Simulation summary

Within DFT-PBEsol, copper at the Σ5 (210)[001] symmetric tilt grain boundary in fcc iridium (one impurity atom per 0.83 nm²) (remark: the same calculation in r2SCAN missed its lab check) is found to have a min E_seg vs. substitutional solute in bulk Ir (E_seg < 0: segregation favored) of -0.20 eV.